First-principles data

r2SCAN meta-GGA run on K2AgOBr in P4/mmm finished: ΔEf = -1.3 eV atom⁻¹
DFT-LDA run on SrCaBi2F10 in C2 (remark: doubtful: it includes the strain energy of another functional's geometry) finished: ΔEf = -3.3 eV atom⁻¹